DFT results

When Ca6AgAuSn4 in I4/mmm is calculated with DFT-PBEsol, the lowest optical-branch frequency at the BZ center (negative for an imaginary mode) is 36.95 cm^-1.
When Ag5Sn in R32 is calculated with hybrid DFT (HSE06), the lowest optical-branch frequency at the BZ center (negative for an imaginary mode) is 65.04 cm^-1.
We ran DFT (r2SCAN) on K4SSe in R-3m and found that its lowest optical-branch frequency at the BZ center (negative for an imaginary mode) is 59.75 cm^-1, its average lattice thermal conductivity at 300 K is 2.397 W/m·K, its lattice thermal conductivity κ⊥ (normal to c) at 300 K is 2.432 W/m·K, its c-axis lattice thermal conductivity at 300 K is 2.328 W/m·K and its average lattice thermal conductivity of the isotopically pure crystal at 300 K is 2.413 W/m·K.
When LaGaSi in I41md is calculated with DFT (r2SCAN), the lowest optical-branch frequency at the BZ center (negative for an imaginary mode) is 60.98 cm^-1.